DFT results

ωB97X-D3(BJ) run on the gas-phase oxidative addition CoH(PF3)3 + CH3CH2I → CoH(C2H5)I(PF3)3 (remark: a species has a lower, rearranged form; the path may end in a higher isomer of the product; a species is a high-lying singlet, not what would really form) finished: product C-I distance for the bond that was broken = 4.57 angstrom, Mayer bond order between the formerly bonded C and I atoms in the product = 0.05, length of the newly formed Co–C bond in the product = 2.01 angstrom, Mayer bond order between the newly bonded Co and C atoms in the product = 0.90, length of the newly formed Co–I bond in the product = 2.56 angstrom, Mayer bond order between the newly bonded Co and I atoms in the product = 0.82
ωB97X-D3(BJ) run on transition state for the oxidative addition reaction IrH(CO)3 + CH3CH2I → IrH(C2H5)I(CO)3 in the gas phase, reaction path with 2S+1 = 1 finished: distance between the C and I atoms of the bond being broken = 2.59 angstrom, C–I Mayer BO (bond being broken) = 0.63, r(Ir–C) for the bond being formed = 2.77 angstrom, MBO(Ir···C) for the bond being formed = 0.25, r(Ir–I) for the bond being formed = 2.75 angstrom, MBO(Ir···I) for the bond being formed = 0.43
ωB97X-D3(BJ) run on gas-phase oxidative addition Rh(EtCp)(CO) + CH3CH2I → Rh(C2H5)(EtCp)I(CO) finished: product C-I distance for the bond that was broken = 3.28 angstrom, Mayer bond order between the formerly bonded C and I atoms in the product = 0.00, length of the newly formed Rh–C bond in the product = 2.09 angstrom, Mayer bond order between the newly bonded Rh and C atoms in the product = 0.91, length of the newly formed Rh–I bond in the product = 2.61 angstrom, Mayer bond order between the newly bonded Rh and I atoms in the product = 0.92
ωB97X-D3(BJ) run on pre-reaction complex of the gas-phase oxidative addition Pt(CH3)2(CO) + CH3CH2I → Pt(C2H5)(CH3)2I(CO), total electron spin 0 finished: r_C–I (bond cleaved in the reaction) = 2.13 angstrom, Mayer bond order (MBO) of the C–I bond cleaved during the reaction = 1.01, platinum–carbon distance for the bond that the reaction forms = 3.66 angstrom, Mayer bond order for the platinum–carbon bond established in the course of the reaction = 0.00, platinum–iodine distance for the bond that the reaction forms = 2.68 angstrom, Mayer bond order for the platinum–iodine bond established in the course of the reaction = 0.40